Calculated properties

Hf2Zr2S7Se [P3m1] (+1% uniaxial strain along [0001]) was studied in rev-vdW-DF2, where its CBM effective mass equals 0.61 m_e. Within optB88-vdW, PbO2 [I41/amd] (+1% biaxial strain in the (100) plane) is found to have a density of electronic states g(E) within roughly 0.2 eV on either side of the Fermi level of 0.523 states/eV per atom. CoMo3Ni2Si3 [P3m1] was studied in DFT-PBEsol, where its average volume per atom equals 14.0 A^3/atom. Cl6InPbY [P312] was studied in DFT (r2SCAN), where its calculated E_g equals 4.01 eV. NbS2Se4Sn2 [C2/m] was studied in r²SCAN+rVV10, where its average volume per atom equals 24.4 A^3/atom. Within DFT-PBEsol, Cd3SnS3Se [P4/mmm] is found to have a ΔE_f of -0.49 eV/atom. 6H-SZn (-2% biaxial strain in the (10-10) plane) was studied in DFT-PBEsol, where its strain energy equals 7.330 meV per atom and its average in-plane stress (tensile positive) equals -2.849 GPa. As2GaIn5Sb4 [Cm] (+1% biaxial strain in the (010) plane) was studied in DFT (r2SCAN), where its strain energy equals 1.862 meV per atom and its average in-plane stress (tensile positive) equals 0.967 GPa.